Computed values

Compound	Symmetry	System	Method	Remark	DOS within ~0.2 eV of E_F [states/eV per atom]	Mean magnitude of the group velocity on the Fermi surface [10⁵ m/s]	Spin polarization P close to the Fermi level [%]	max. atomic spin moment m_s [μ_B]
MnCoNi2	Pmmm	-2.4% biaxial strain in the (001) plane	r²SCAN	not the ground state	0.508	4.491	-47.79	3.506